Computed values

## amorphous In-Zn-O with In:Zn = 2:1, O atom (bonded to 2 In and 2 Zn at 1.90 to 2.46 Å), defect-free quenched configuration #8
r²SCAN with semicore states results
remark: such values missed their lab check; a learned potential made the glass
¹⁷O quadrupole coupling C_Q (eQV_zz/h): 3.19 MHz

## monoclinic zirconium dioxide, Ca incorporated on the Zr sublattice neighboring a vacancy on the O sublattice, charge -1, spin 1/2, on the O site with 3 Zr at a mean 2.09 Å, about C1 symmetry, nucleus: Zr with 6 O at 2.05 to 2.27 Å, 3.48 Å from the atom with the most spin
HSE06 results
remark: hardly checked against measurements for such a metal; much of the isotropic part may be the PAW potential's error; the isotropic part is numerically unsure by about 3 MHz; the orbital term is left out, and may be large; the isotropic part lacks core polarization
⁹¹Zr isotropic hyperfine coupling constant: -48.7 MHz

## amorphous SiO2 surface with an OH density of 4.1 nm⁻², reaction O-H* + O-SiMe2Cl* → (O)2SiMe2* + HCl (later ligand exchange; following O-H* + SiMe2Cl2 → O-SiMe2Cl* + HCl; the grafted Si is bonded to one O of the surface), 1.45 nm² slab cell
RPBE//r²SCAN+rVV10 results
remark: not checked against measurements; one patch of a glass that a learned potential made
energy of reaction to the separated products: 0.36 eV
energy of reaction to the adsorbed products (desorption not included): 0.24 eV
product desorption energy: 0.12 eV

## cubic NbC (niobium monocarbide) (Fm-3m), Mn diffusion via vacancies, on the C sublattice, in a pair with one C vacancy
r2SCAN results
remark: not checked against measurements; activation energies built on it missed their lab check
migration barrier in all three dimensions: 2.09 eV
peak energy of the highest impurity–vacancy exchange step, measured from the most strongly bound impurity–vacancy pair: 0.73 eV

## MgZnSe2 (P-4m2), Al on Mg's site, an ordered alloy
r²SCAN+rVV10 with HSE06 band edges results
remark: this method missed its lab check
upper limit of the stable charge-state range: 1 e
q_min (lowest stable charge state): 0.00 e

## sinoite (disilicon dinitride oxide), Bi incorporated on the Si sublattice, charge -2, spin 1/2, about C1 symmetry, nucleus: O with 2 Si at 1.64 Å, 2.82 Å from the atom with the most spin
PBEsol on HSE06 geometries results
remark: this charge is never the stable one
isotropic ¹⁷O HFCC: -5.17 MHz
anisotropic part b of the ¹⁷O hyperfine interaction (A∥ = a_iso + 2b): -1.35 MHz
e²qQ/h for ¹⁷O: -5.32 MHz
site spin magnetisation (Voronoi-cell integration): 0.028 electrons

## one Br atom on free-standing monolayer h-BN with a mono-H-terminated tetravacancy (one N and its three neighbours removed, 6 terminated rim atoms), activated complex for permeation
r²SCAN+rVV10 results
vertical distance from the central plane of the sheet: 0.04 Å
Bader charge on Br: -0.31 e
atomic magnetic moment of Br, integrated over the PAW sphere: 0.40 μB
d_min(guest Br–sheet H): 2.12 Å
d_min(guest Br–sheet N): 2.54 Å
greatest distance by which a membrane atom is displaced: 1.79 Å

## gaseous SiH3(iBu), name: isobutylsilane
binary-encounter-Bethe (BEB) theory on G0W0 levels//ωB97X-D3(BJ) results
remark: not checked against measurements
E(σ_max) for electron-impact ionization: 69 eV

## wurtzite aluminum nitride, Ca incorporated on the Al sublattice neighboring Zn incorporated on the Al sublattice, charge -1, spin 1/2, about Cs symmetry, nucleus: Ca with 5 N at 2.18 to 2.89 Å, part of the defect, 2.19 Å from the atom with the most spin
r²SCAN on HSE06 geometries results
remark: the isotropic part lacks core polarization
A_iso(⁴³Ca): -11.0 MHz
anisotropic ⁴³Ca hyperfine constant b (A∥ = a + 2b): -7.23 MHz

## gaseous WH6, name: tungsten hexahydride
binary-encounter-Bethe (BEB) theory on G0W0 levels//ωB97X-D3(BJ) results
remark: not checked against measurements
total electron-impact ionization cross section at the peak: 8.83 Å²
E(σ_max) for electron-impact ionization: 63 eV

## reaction chd* → cyclo[CH2CHCHCHCHCH]* + H* on Rh(111) precovered with 11.9 H per nm², 1.01 nm² cell, chd: 1,3-cyclohexadiene
r²SCAN+rVV10//rev-vdW-DF2 results
remark: the same calculation in rev-vdW-DF2 missed its lab check on clean surfaces' barriers; the slab's lower magnetic state isn't used
activation energy from the adsorbed reactant: 0.46 eV

## hexagonal TaB2 (tantalum diboride) (P6/mmm), O interstitial, 1 bar O2 atmosphere, in the absence of compound formation
r²SCAN+rVV10 on rescaled r²SCAN geometries results
remark: not checked against measurements; the real crystal is probably full of vacancies, unlike this ideal one
base-10 logarithm of the solid solubility of oxygen at 100 °C in atoms per matrix atom: -24.6
base-10 logarithm of the solid solubility of oxygen at 400 °C in atoms per matrix atom: -15.8
base-10 logarithm of the solid solubility of oxygen at 800 °C in atoms per matrix atom: -11.7

## hexagonal TaN (tantalum mononitride) (P-62m), ε structure, uniaxial tensile stress in the [0001] direction
r2SCAN results
true axial stress σt under 15% tensile strain: 57.5 GPa
true axial stress σt under 17.5% tensile strain: 62.7 GPa

## V_Si near the nitrided SiO2/4H-SiC interface on the polar faces, 6.4 Å into the 4H-SiC from interface 2, the C face, (000-1), of 4H-SiC against nitrided SiO2, at a site bonded to 4 C
HISS results
remark: one site in one model; the same calculation in HSE06 missed its lab check
E(-1/-2) − EV in terms of the 4H-SiC valence band edge: 2.77 eV
E(-2/-3) − EV in terms of the 4H-SiC valence band edge: 3.12 eV
E(-3/-4) − EV in terms of the 4H-SiC valence band edge: 3.62 eV

## N* on Si-terminated NbSi2(10-12) pre-covered with 2.0 N nm⁻², simulation cell of 1.53 nm² in the surface plane
optB88-vdW//rev-vdW-DF2 results
remark: the same calculation in rev-vdW-DF2 missed its lab check on clean surfaces; the surface itself rearranges; the search may have missed a lower arrangement of the layer
E_form using NH3 gas and H2 gas as references: -0.46 eV
change in adsorption energy relative to the clean surface (positive = weaker binding): 0.07 eV

## amorphous Ga-Zn-O with Ga:Zn = 2:1, Zn atom (with a share of the trapped electrons; neighbours O at 2.02 and 2.14 Å; H at 1.75 Å; nearest metal Ga at 2.42 Å; 1.16 Å from the defect) at an O vacancy with one H 2.3 Å away (charge -1; as H on metal; the missing O was bonded to 2 Ga and 1 Zn; the metals nearest to the vacant site are Zn at 1.2 Å, Ga at 1.7 Å, Ga at 2.5 Å, Ga at 3.0 Å and Ga at 3.1 Å)
HSE06 ΔSCF on r²SCAN geometries results
remark: not checked against measurements; a learned potential made the glass; metals trap two of the electrons; without the cell's charged background, about 0.2 eV higher per unit of positive charge
Zn 2p core-level shift (CLS) from the mean Zn binding energy in the pristine film: 0.27 eV

## NH2/H-terminated Si(100)-(2×1) (one of each per dimer, all NH2 on the same side of the dimer row), O atom (bonded to 2 Si of the surface; O-surface Si 1.63 to 1.71 Å) of reacted RuO4 (split into ORu (on Si) and 3 × O (on Si)), adsorbate coverage of 0.85 per nm²
r²SCAN ΔSCF on r²SCAN+rVV10 geometries results
remark: its lab check passed, but had no case like this; other products may be lower
O 1s BE (vs. E_vac of the adsorbate-free surface, one-point calibration to experiment): 534.98 eV

## CHOH on the (10-15) surface of ruthenium precovered with 8.9 CO species per nm², simulation cell of 1.35 nm² in the surface plane
rev-vdW-DF2 results
remark: the search may have missed a lower arrangement of the layer
minimum adsorbate–surface C–Ru distance: 2.08 Å
minimum adsorbate–surface O–Ru distance: 2.22 Å
C–H bond distance in the adsorbate: 1.10 Å
C–O bond distance in the adsorbate: 1.41 Å
O–H bond distance in the adsorbate: 0.99 Å

## MgO (Fm-3m), B on Mg's site next to Ti on Mg's site, charge +2, spin 1/2, about C1 symmetry, nucleus: O with 1 Ti at 2.01 Å and 4 Mg at 2.02 to 2.11 Å, 2.01 Å from the atom with the most spin
r²SCAN on HSE06 geometries results
remark: in a test radical the isotropic part was over 25% off the all-electron value
isotropic ¹⁷O HFCC: 0.01 MHz
anisotropic part b of the ¹⁷O hyperfine interaction (A∥ = a_iso + 2b): -3.42 MHz

## amorphous SiO2 on amorphous InGaZnO4 (model 2), Si atom (bonded to 3 O at 1.62 to 1.63 Å and 1 Si at 2.37 Å; 1.2 Å from the defect's centre; 5.2 Å into the amorphous SiO2 from the interface) at an O vacancy (charge 0; 5.7 Å into the amorphous SiO2 from the interface) in a stack
r²SCAN ΔSCF on HSE06 geometries results
remark: atoms' shifts narrowly missed their lab check; one small model of the interface; the frozen core made Si's shifts 12% too large in test molecules
Si 2p CLS vs. mean BE inside defect-free a-SiO2: -0.70 eV

## Sc–N bond breaking in ScCl2(H2O)-NHSc(OH)2(H2O) (ScN model cluster) by H2O2(aq) with its O–O bond retained, 3 additional explicit water molecules, 1 M etchant, pathway in which the metal first binds the incoming group
PBE0-D3(BJ)/SMD//B3LYP-D4 results
remark: this method missed its lab check; includes the metal's uptake of water; the metal may hold too few waters; forms with a further bridge, which can be much lower, were left out
Gibbs free energy of association of the separated reactants into the reactant complex at 25 °C: -71.7 kJ/mol
ΔG‡(TS1) vs. separated reactants (Sc–O formation, 25 °C): -51.9 kJ/mol
free energy of intermediate 1 (bond not yet cleaved, new ligand other than water bound to the metal) at 25 °C with respect to the separated reactants: -78.0 kJ/mol
ΔG(separated reactants → Int2) at 25 °C, with the bond still intact and a new ligand other than water on the metal: -82.9 kJ/mol
Gibbs energy ΔG of the post-reactive complex relative to the reactants at infinite separation (25 °C): -155.7 kJ/mol

## hexagonal TaSi2 (tantalum disilicide) (P6_222), Ir incorporated on the Ta sublattice, chemical-potential range limited by precipitation of the pure elements or by vacancies forming spontaneously, without other compounds as competing phases
optB86b-vdW on r²SCAN geometries results
remark: not checked against measurements
solution energy of Ir under Ta-rich conditions, relative to bulk Ir: 1.29 eV
solution energy of Ir under Si-rich conditions, relative to bulk Ir: -0.08 eV

## amorphous In-Ga-Zn-O (In:Ga:Zn = 5:1:6), Zn atom (bonded to 4 O; 3.80 Å from the defect) at interstitial H (charge -1; as a hydroxyl; nearest metals Zn at 2.4 Å, In at 2.4 Å, Zn at 2.4 Å, In at 2.5 Å and Zn at 2.9 Å)
r2SCAN results
remark: not checked against measurements; a learned potential made the glass; the structure isn't a minimum in HSE06; it may ionize in a larger cell; metals trap two of the electrons, and in HSE06 such forms are almost never as stable as charge +1; without the cell's charged background, about 0.2 eV higher per unit of positive charge; with the core hole its sign may differ
Zn 1s binding energy shift in the initial-state approximation, relative to the Zn mean in the pristine film: 0.38 eV
initial-state chemical shift of the Zn 1s XPS binding energy from the same atom's defect-free value: 0.19 eV

## interstitial hydrogen near the HfSiO4/Si(001) heterointerface, 0.1 Å into the amorphous HfSiO4 from interface 2, the lower (001) face of Si against HfSiO4, bonded to 2 Si at charge +1, bonded to 1 Si at charge -1
r2SCAN results
remark: one site in one model; the same calculation in HSE06 missed its lab check
Et − Ev (+1/-1), Si: 0.47 eV

## wurtzite gallium(III) nitride (P6_3mc), Li incorporated on the Ga sublattice neighboring Mn incorporated on the Ga sublattice, Cs geometry, charge q = 0
RPBE at r²SCAN's lattice results
average distance between the defect Li atom and 3 neighboring N atoms: 1.970 Å

## amorphous In-Ga-Zn-O (In:Ga:Zn = 2:1:2), O atom (bonded to 1 In, 1 Ga and 1 Zn; 3.58 Å from the defect) at interstitial H (charge -1; as a hydroxyl; nearest metals In at 2.6 Å, In at 2.7 Å, Ga at 2.7 Å, In at 2.8 Å and In at 3.0 Å)
r2SCAN results
remark: not checked against measurements; a learned potential made the glass; it may ionize in a larger cell; metals trap two of the electrons, and in HSE06 such forms are almost never as stable as charge +1; includes a lasting rearrangement of the glass; without the cell's charged background, about 0.2 eV higher per unit of positive charge; with the core hole its sign may differ
O 1s binding energy shift in the initial-state approximation, relative to the O mean in the pristine film: -0.06 eV
initial-state chemical shift of the O 1s XPS binding energy from the same atom's defect-free value: 0.21 eV

## vapor-phase oxidative addition (OA) step Ru(CO)3 + GeH4 → RuH(GeH3)(CO)3
ωB97M-V//ωB97X-D3(BJ) results
Eckart tunneling correction factor for the highest transition state at 100 °C: 1
Eckart tunneling correction factor for the highest transition state at 200 °C: 1
Eckart tunneling correction factor for the highest transition state at 300 °C: 1
Eckart tunneling correction factor for the highest transition state at 400 °C: 1

## initial intermediate of aqueous acid hydrolysis with H3O⁺ of the Si-O bond in Si(OH)F2-OSiH3, a cluster model for SiO2, 1 further explicit water, etchant at 1 mol/L, associative path; at this point: adduct
ωB97M-V/SMD//B3LYP-D4 results
Wiberg bond order (WBO) of the silicon–oxygen bond to the leaving group: 0.73
IAO charge on the central Si atom: 2.02 e
IAO partial charge of the leaving oxygen atom: -1.02 e

## 5L WS2 (AbA/BcB/CbC/AcA/CbC), site order: bottom to top, uppercase = anion
rev-vdW-DF2 results
remark: not checked against measurements; this method probably binds layers somewhat too strongly
interlayer binding energy per unit area per interface: 22.63 meV Å⁻²

## orthorhombic RhSi (rhodium silicide) (Pnma), Ti hopping between interstitial positions, b is the shortest and c the longest lattice vector
r2SCAN results
Bader atomic charge of titanium in the transition-state configuration: 1.32 e
Ti magnetic moment at the saddle point: 0 μB
V_rel (saddle point): 23.0 Å^3
minimum Ti-Rh distance at the transition state: 2.29 Å
minimum Ti-Si distance at the transition state: 2.38 Å

## reaction between H2O2 and Si(OH)3(Si(GeH3)3) forming H2O and Si(OH)3(OSi(GeH3)3) in aqueous solution, undissociated species, c = 1 mol/L, pure H2O as implicit solvent only
r²SCAN-D4/SMD//B3LYP-D4 results
remark: checked against only a few measurements
free energy of reaction ΔGr (T = 25 °C): -505.1 kJ/mol

## third transition state in the aqueous cleavage of the Si-O bond of Si(OSi(OH)3)2(OH)-OSi(OH)3 (a cluster model of SiO2) by H3PO4, 3 further explicit waters, etchant at 1 mol/L, associative path; at this point: Si-O breaks
B3LYP-D4/C-PCM results
Si–O(leaving group) distance: 2.205 Å
magnitude of the unstable-mode frequency: 80 1/cm